DFT results

formula, space group, system, theory, cell length a [Å], lattice parameter c [Å], ρ [g/cm³], mean nearest-neighbour distance [Å], min. O–1NN distance [Å], longest center-to-vertex distance in the O coordination polyhedron [Å]
MgSnO3, "R32, no. 155", -2.4% strain applied along the [11-20] axis, DFT-PBEsol, 5.262, 14.27, 5.658, 2.029, 2.015, 2.235